Computed values

## Al2NP [No. 160]
PBE+D3(BJ) results
bulk modulus B_0: 118 GPa

## Sn5Ge3 [No. 215], Al_Ge defect, on 1 of 12 sublattice sites
DFT (PBEsol) results
average DOS within approximately ±0.4 eV of the Fermi level: 0.118 states/eV per atom